Simulation summary

Compound & Symmetry & System & Theory & Result \\
\hline
CGaMo$_2$ & P$\bar{6}$m2 & - & MACE-MPA-0 (machine-learned potential) & bulk modulus 210 GPa \\
FeNb$_2$Ta$_3$ & Cmmm & ferromagnetic (010) planes stacked antiferromagnetically & GGA-PBEsol & density of states within about 0.4 eV of the Fermi level 0.942 states/eV per atom; largest spin moment on one atom 0.526 μB; energy relative to the ferromagnetic start -5.65 meV per Fe atom \\